DFT results

* silver thiocyanate (R3m): DFT-r2SCAN e-ph coupling parameter for 0.1 doped holes per atom using the r²SCAN functional 0.33, ω_log (r2SCAN, 0.1 holes/atom) 7.6 meV, T_c (anisotropic, r2SCAN, 0.1 holes/atom) 0.1 K, r2SCAN-calculated critical temperature for superconductivity at a hole doping level of 0.1 per atom 0.0 K
* wurtzite gallium nitride (P63mc): DFT-r2SCAN e-ph coupling parameter for 0.1 doped holes per atom using the r²SCAN functional 0.19, ω_log (r2SCAN, 0.1 holes/atom) 33.7 meV, T_c (anisotropic, r2SCAN, 0.1 holes/atom) 0.0 K, r2SCAN-calculated critical temperature for superconductivity at a hole doping level of 0.1 per atom 0.0 K
* Cu2ZnSnSeS3 (Cm): DFT-r2SCAN e-ph coupling parameter for 0.1 doped holes per atom using the r²SCAN functional 0.22, ω_log (r2SCAN, 0.1 holes/atom) 13.8 meV, T_c (anisotropic, r2SCAN, 0.1 holes/atom) 0.0 K, r2SCAN-calculated critical temperature for superconductivity at a hole doping level of 0.1 per atom 0.0 K
* Cd5SeS4 (R3m): DFT-r2SCAN e-ph coupling parameter for 0.1 doped holes per atom using the r²SCAN functional 0.17, ω_log (r2SCAN, 0.1 holes/atom) 7.9 meV, T_c (anisotropic, r2SCAN, 0.1 holes/atom) 0.0 K, r2SCAN-calculated critical temperature for superconductivity at a hole doping level of 0.1 per atom 0.0 K